Calculations on a neutral missing platinum atom (next to 5 Sb and 1 Sn) in Pt2SnSb3 (platinum tin antimonide) (Pm) (24-atom host supercell) with HSE12s yield a N(E) within ~0.4 eV of EF of 0.313 states/eV per atom.

Calculations on TiCu2Ge (titanium copper germanide) (P4/mmm) with r2SCAN+D3(BJ)-ATM+SOC yield a N(E) within ~0.4 eV of EF of 0.547 states/eV per atom.

With GGA-PBEsol, we obtain for a neutral missing niobium atom (site 1 of 2) in Nb6C3N (R3) (40-atom host supercell) a N(E) within ~0.4 eV of EF of 0.452 states/eV per atom.

Calculations on a lanthanum-for-hafnium substitution in Hf2Ge (hafnium germanide) (I4/mcm) (1 out of 16) with optB88-vdW yield a N(E) within ~0.4 eV of EF of 0.489 states/eV per atom.

Calculations on a neutral missing barium atom (site 1 of 2) in LiBa3Ta2O9 (lithium barium tantalum oxide) (P-3m1) (30-atom host supercell) with LAK yield a N(E) within ~0.4 eV of EF of 0.756 states/eV per atom.

With HSEsol, we obtain for a scandium-for-yttrium substitution (17-fold site) in YSi3 (yttrium silicide) (I4/mmm) (1 out of 8) a N(E) within ~0.4 eV of EF of 0.306 states/eV per atom.

With r2SCAN+rVV10, we obtain for a gold-for-tantalum substitution (site 1 of 2) in TaSe3 (tantalum selenide) (P21/m) (1 out of 12) a N(E) within ~0.4 eV of EF of 0.243 states/eV per atom.

Calculations on intermetallic TiNbZnSn (Pmmm) with HSE yield a N(E) within ~0.4 eV of EF of 0.374 states/eV per atom.

Calculations on a neutral zinc antisite on the platinum site in intermetallic NbRhPtZn (I-4m2) (32-atom host supercell) with HSE yield a N(E) within ~0.4 eV of EF of 0.287 states/eV per atom.

Calculations on a neutral yttrium antisite on the calcium site in CaY2SnN (calcium yttrium tin nitride) (P4/mmm) (30-atom host supercell) with LDA yield a N(E) within ~0.4 eV of EF of 0.469 states/eV per atom.

With r²SCAN, we obtain for As substituting for Si in HfNi2Si2 (I4/mmm) (1 in 18) a N(E) within ~0.4 eV of EF of 0.491 states/eV per atom.

Calculations on TaMo3CN3 (P3m1) with r²SCAN yield a N(E) within ~0.4 eV of EF of 0.323 states/eV per atom.

Calculations on PtPd3Te2Se6 (P1) with rev-vdW-DF2 yield a N(E) within ~0.4 eV of EF of 0.426 states/eV per atom and an enthalpy of mixing ΔH_mix from the C2/m end members PtPd3Te8 and PtPd3Se8 of 4.410 meV atom⁻¹.

Calculations on Mg14ZrAl (Amm2) with GGA-PBEsol yield a N(E) within ~0.4 eV of EF of 0.474 states/eV per atom.

With HSE, we obtain for an antimony-for-tin substitution in SnSeTe (Pnma) (1 out of 8) a N(E) within ~0.4 eV of EF of 0.185 states/eV per atom.

With optPBE-vdW, we obtain for a neutral missing magnesium atom in intermetallic Mg2WRh3 (P4/mmm) (24-atom host supercell) a N(E) within ~0.4 eV of EF of 0.715 states/eV per atom.

With r2SCAN+SOC, we obtain for a titanium-for-vanadium substitution in L12 VRh3 (12.5% Ti doping) a N(E) within ~0.4 eV of EF of 0.671 states/eV per atom.

With HISS, we obtain for a neutral niobium antisite on the zirconium site in ZrNb4VN6 (zirconium niobium vanadium nitride) (R3) (48-atom host supercell) a N(E) within ~0.4 eV of EF of 0.220 states/eV per atom.

Calculations on a boron-for-nitrogen substitution (site 1 of 2) in β-Cr2N (P-31m) (16.7% B doping) with GGA-PBEsol yield a N(E) within ~0.4 eV of EF of 1.082 states/eV per atom.

With r²SCAN, we obtain for a neutral missing zinc atom in intermetallic YCuZnAl2 (I4mm) (25-atom host supercell) (remark: doubtful: the average over energy may be far from the value at the Fermi level itself, and can even change the other way) a N(E) within ~0.4 eV of EF of 0.421 states/eV per atom.

With LDA, we obtain for Si substituting for Al in Ag7Al (Fm-3m) (1 in 4) a N(E) within ~0.4 eV of EF of 0.260 states/eV per atom.

With GGA-PBEsol, we obtain for a selenium-for-scandium substitution in rocksalt ScN (Fm-3m) (1 out of 27) a N(E) within ~0.4 eV of EF of 0.063 states/eV per atom.

With HSE, we obtain for HfPo (P63/mmc) a N(E) within ~0.4 eV of EF of 0.328 states/eV per atom.

Calculations on a neutral missing platinum atom (site 1 of 4) in intermetallic Pt4Cu2Al9 (P3m1) (45-atom host supercell) with BEEF-vdW yield a N(E) within ~0.4 eV of EF of 0.207 states/eV per atom.